Simulation summary

the transition state in the aqueous cleavage of the Ge-H bond of GeH(SiH3)2-H (a cluster model of SiGe) by acid hydrolysis with H3O⁺, 3 further explicit waters, etchant at 1 mol/L, direct path with no adduct; at this point: Ge-O forms, Ge-H breaks and 2 H transfers | ωB97M-V/SMD//B3LYP-D4 | Ge-H Wiberg bond order (bond to the leaving group): 0.38 | intrinsic atomic orbital charge on the central Ge: 0.27 e | intrinsic atomic orbital charge on the leaving H: -0.13 e | Ge-O Wiberg bond order (forming bond): 0.22